Computed values

wurtzite gallium nitride (P6_3mc, No. 186), Ga vacancy adjacent to S substituting for N (V_Ga–S_N), charge -1, C1 but nearly Cs symmetry, local vibrational mode: the 3rd highest of 4, in a phonon gap by HSE06 at r2SCAN's lattice (remark: its lab check passed, but had no case like this) → harmonic frequency ω 377 1/cm
elementary step chd* → cyclo[CH2CHCHCHCHCH]* + H* on Mo(110) with coadsorbed (CH3)3CN at 2.9 per nm², 1.75 nm² cell, chd: 1,3-cyclohexadiene by rev-vdW-DF2 (remark: this method missed its lab check on clean surfaces' barriers; any barrier to entering the layer is left out) → apparent activation barrier, referenced to the gas-phase reactant -1.09 eV
Pd2Si (palladium silicide) (P-62m, No. 189), Zn diffusion by exchange with a vacancy, on Pd's site, paired with a vacancy of Pd by r2SCAN meta-GGA → QTAIM (Bader) net atomic charge of Zn at the saddle point 0.51 e, m_Zn at the TS 0 μ_B, transition-state relaxation volume 1.3 Å³, closest Zn-Pd contact in the saddle-point configuration 2.48 Å, closest Zn-Si contact in the saddle-point configuration 2.58 Å
AuAl2 (purple plague) (Fm-3m, No. 225), Ge substituting for Au (Ge_Au), rich limits set by the pure elements or spontaneous vacancies, ignoring other compounds by PBEsol on r2SCAN geometries (remark: not checked against measurements) → solution energy of Ge under Au-rich conditions, relative to bulk Ge 1.41 eV, solution energy of Ge under Al-rich conditions, relative to bulk Ge 0.05 eV
one molybdenum atom on an unsupported 1H-MoS2 monolayer with two neighbouring columns of sulfur removed by r2SCAN+rVV10 (remark: this method missed its lab check) → relative energy of the permeation transition state (reference: isolated atom) -3.17 eV, relative energy of the pass-through transition state (zero: Mo atom in its bulk) 2.82 eV, ΔE_TS for passing through the sheet (ref. adatom on pristine sheet) -1.99 eV
cubic diamond (carbon), interstitial Cu atom (Cu_i), charge -2, 1 unpaired electron, no free-carrier scattering, 1e20 defects/cm³ by HSE06 (partly with r2SCAN force constants) + T-matrix and Boltzmann transport (remark: the same calculation in r2SCAN missed its lab check on dopants that give free carriers; leaves out scattering by the defect's spin or reorientation; from a small supercell, whose images affect the defect strongly) → phonon thermal conductivity at 300 K including only the defect's force-constant perturbation and not its mass 596 W m-1 K-1
beta-gallium oxide, Ga vacancy adjacent to Zr substituting for Ga (V_Ga–Zr_Ga), on the Ga site with 4 O neighbours at a mean 1.84 Å and the Ga site with 4 O neighbours at a mean 1.84 Å, net spin 2 μB at charge 0 and 1 μB at charge -1 by HISS + one-dimensional multiphonon theory with HSE06 coupling (remark: it has rearranged away from the named sites; one charge is never the lowest (negative U); the host also self-traps holes; from an extrapolated curve; other routes probably dominate; such values missed their lab check badly, and real capture can be far faster) → hole capture cross section by direct multiphonon emission at 300 K for the defect in charge state -1 1.4e-16 cm²
elementary step SiCl2I2* + * → SiCl2I* + I* on Mo5Si3(110) with Si termination by harmonic transition-state theory on rev-vdW-DF2 (remark: this method missed its lab check on barriers; DFT didn't follow the whole path) → log10 k_f(200 °C) in s⁻¹ 11.1, log10 k_f(300 °C) in s⁻¹ 11.4, log10 k_f(400 °C) in s⁻¹ 11.5, log10 of the backward rate constant in site⁻¹ s⁻¹ at 300 °C and unit coverages -4.9, log10 of the reactive sticking coefficient at 300 °C -0.1